DFT (r2SCAN) gives the hafnium ruthenium silicide HfRuSi₂ in Immm, #71 an unscreened Drude plasma energy of 2.37 eV, a minimum unscreened plasma energy over polarizations of 1.79 eV, an energy of the lowest plasmon mode of 20.44 eV, a solar-weighted absorptance of an optically thick sample of 48 %, a visible transmittance T_vis at a film thickness of 10 nm of 30 % and an energy width ΔE of the hyperbolic window of 0.00 eV.
DFT (r2SCAN) predicts that the Y-Sc-In compound Y₅Sc₄In₄ in I4/m, #87 has an imaginary part of the interband dielectric function at 0.5 eV of 58, an imaginary part of the interband dielectric function at 0.75 eV of 40, an imaginary part of the interband dielectric function at 1 eV of 35, an imaginary part of the interband dielectric function at 1.25 eV of 28, an imaginary part of the interband dielectric function at 1.5 eV of 25 and an imaginary part of the interband dielectric function at 2 eV of 15.